DFT results

According to r2SCAN, intermetallic Ti2Pd3Cu4 in No. 12 has a formation energy from the elements of -0.35 eV/atom. According to r²SCAN+U+rVV10, mercury manganese chloride (Hg2MnCl6) in No. 12 has a valence band DOS mass of 5.2 m₀, a NV (300 K) of 2.9e+20 per cm³ and a valence-band separation Ev1 − Ev2 within the VBM spin channel of 0.06 eV. At the r2SCAN level, barium calcium silver phosphide (BaCaAg2P2) in No. 164 shows a band gap pressure coefficient of -10.8 meV/GPa, a calculated change in band gap per unit volumetric strain of 0.64 eV, a calculated V(∂Eg^dir/∂V) of -3.40 eV and a bulk modulus under hydrostatic loading of 59.0 GPa. According to r2SCAN, intermetallic Pd5CuIn2 in No. 55 has an indium 5p occupation number per atom of 1.9 and an occupied In 5p band center relative to the Fermi level of -3.73 eV.